ordered Hf₀.₅Zr₀.₅O₂ (Pc), complex formed by a tantalum-for-hafnium substitution and a scandium-for-hafnium substitution, alloy in an ordered configuration by HSE06 → net spin moment (charge +1) 1 μB, net spin moment (charge 0) 0 μB, net spin moment (charge -1) 1 μB
m-ZrO₂, complex formed by a magnesium-for-zirconium substitution and a gallium-for-zirconium substitution by HSE06 → net spin moment (charge -3) 0 μB
hexagonal La₂O₃ (P-3m1), complex formed by a lanthanum vacancy and a hafnium-for-lanthanum substitution by HSE06 → net spin moment (charge +1) 1 μB, net spin moment (charge 0) 0 μB, net spin moment (charge -2) 0 μB, net spin moment (charge -3) 1 μB
4H-SiC, complex formed by a magnesium-for-silicon substitution and a boron-for-silicon substitution by HSE06 (remark: B_Si–Mg_Si can rearrange into a lower defect) → net spin moment (charge +1) 2 μB, net spin moment (charge -2) 1 μB, net spin moment (charge -3) 0 μB